Formula	Symmetry	Case	Method	Remark	Result
3R-CuInO₂	-	-	r2SCAN	-	formation energy -1.3 eV per atom
BaIn₂Bi	Cmcm, no. 63	-	r2SCAN+rVV10	-	magnetic moment 0.0 μB per atom
A15 Ti₃Pd	-	-	r2SCAN	the magnetic order is undecided	magnetic moment 0.1 μB per atom
CdZn₃Se₄	P-43m, no. 215	-	r2SCAN	-	magnetic moment 0.0 μB per atom
MnCu₈	I4/mmm, no. 139	-	r2SCAN+rVV10	-	elongation of the equilibrium shape 1.02; flatness of the equilibrium shape 1; mean surface energy of the equilibrium shape 1.91 J/m²; formation energy of a 5 nm particle 0.178 eV per atom; sphericity of the equilibrium shape 0.95
ScTaC	Pmmn, no. 59	-	r2SCAN	-	formation energy -0.6 eV per atom
Sr₈Bi₅As	I-4, no. 82	-	r2SCAN+rVV10	-	formation energy -1.1 eV per atom
ZrP₂O₇	Pnnm, no. 58	-	DD-r2SCANH with spin-orbit coupling	-	excess of the least direct gap over the band gap by DD-r2SCANH 0.00 eV
Th₅AsS₄	Immm, no. 71	species: O2	r2SCAN	-	energy given off on taking up O2 11.98 eV per molecule; mass that the first step takes up as O2 4.7 %
Ba5(PO4)3F	P63/m	-	r2SCAN+rVV10	-	magnetic moment 0.0 μB per atom
Cs2Hg3Se4	Ibam	-	r2SCAN+rVV10	-	volume 32 Å³ per atom
TbReB4	Pbam	-	r2SCAN	-	density 10.34 g/cm³; energy above competing phases -25 meV/atom; states at Fermi level 0.25 per eV per atom
AsTeSe₂	P1, no. 1	-	HSE06	-	theoretical least direct gap 1.14 eV
Cd₃BeS₄	I-42m, no. 121	-	r2SCAN+rVV10	-	density 4.52 g/cm³; energy above competing phases 26 meV/atom; cohesive energy 3.38 eV/atom
(100)-oriented YbNiBi surface	F-43m, no. 216	-	r2SCAN+rVV10	-	work function 3.8 eV
Mg₄Ga₈BO₁₆	P1, no. 1	no spin	r2SCAN	-	volume 11 Å³ per atom